Simulation summary

r2SCAN+rVV10 gives AlCl3 adsorbed on hydroxylated α-Al2O3(0001), with 5.1 terminal OH and 5.1 bridging OH per nm² (coverage 0.73 per nm², intact) (remark: not checked against measurements; counts from the monomer, though the vapour can be largely dimers; a bond of the surface opens) an adsorption energy E_ads (negative = exothermic) of -2.65 eV. RPBE//rev-vdW-DF2 predicts that Al(CH3CH(CH2)CH3)3 adsorbed on Al/Co-terminated CoAl(110) precovered with 3.8 CO per nm² (supercell area of 1.6 nm²) (remark: the same calculation in rev-vdW-DF2 missed its lab check on clean surfaces; an adsorbed state may be short-lived; it may split as it lands) has an E_ads (negative if bound) of 1.52 eV and a change in adsorption energy relative to the clean surface (positive = weaker binding) of 1.04 eV. ωB97M-V//r2SCAN+rVV10 predicts that NH3 adsorbed on amorphous SiO2 with 2.1 OSiMe3 and 2.1 OH per nm² (coverage 0.69 per nm², intact) (remark: not checked against measurements; distant slab atoms move, so it may depend on the cell's size; one small patch, and a learned potential made the glass; the surface is metastable, as it has a lower form) has an adsorption energy E_ads (negative = exothermic) of -0.66 eV. optB88-vdW//rev-vdW-DF2 predicts that adsorbed AlH2(Me-amd) on nickel (111) (Me-amd: N,N'-dimethylacetamidinate) (remark: the same calculation in rev-vdW-DF2 missed its lab check; some starts fell apart, so it may be short-lived) has an E_ads (negative if bound) of -2.10 eV and a reaction energy to form it from solid aluminum and gaseous CH4, NH3 and H2 of 1.73 eV. rev-vdW-DF2 predicts that SiCl3N(CH3)2 adsorbed on the Si-terminated NiSi2(111) surface (remark: this method missed its lab check) has an E_ads (negative if bound) of -0.61 eV and an E_form relative to CH4, NH3, SiH4, HCl and H2 gases of -1.70 eV. RPBE-D3//r2SCAN+rVV10 gives C2H6 adsorbed on the (0001) face of β-Si3N4 carrying 6.0 × 10¹⁴ cm⁻² NH2 and 6.0 × 10¹⁴ cm⁻² NH (undissociated, 0.67 molecules/nm²) (remark: not checked against measurements) an adsorption energy E_ads (negative = exothermic) of -0.25 eV. vdW-DF2 predicts that SiF4 on W(110) precovered with 0.5 ML O in threefold hollow sites, (2×1) cell (undissociated, 0.88 molecules/nm²) (remark: not checked against measurements) has an adsorption energy E_ads (negative = exothermic) of -0.30 eV. RPBE-D3//r2SCAN+rVV10 predicts that pyridine adsorbed on Ge(100)-(2×1), with one H on each dimer atom (coverage 0.78 per nm², intact) (remark: not checked against measurements) has an adsorption energy E_ads (negative = exothermic) of -0.28 eV.